DFT results

Crystal  System  Functional  Remark  in-plane strain imposed via the basal lattice parameter (positive = tensile) [%]  in-plane film strain due to the mismatch in c (positive if tensile) [%]
rutile TiO2 with 2 Al for Ti and 1 O vacancy in 8 formula units  lowest arrangement found, (110) film strained 50% of the way to the lattice of SnO2, space group Cm  DFT-LDA  not checked against measurements; the film keeps a shear from its dopants' order  2.45  4.52
Al-substituted rutile TiO2 (8-f.u. supercell, 2 Al_Ti, 1 oxygen vacancy)  lowest-energy configuration found, (101) film coherently strained to IrO2, space group P1  r2SCAN+rVV10  not checked against measurements; the film keeps a shear from its dopants' order  -1.32  7.01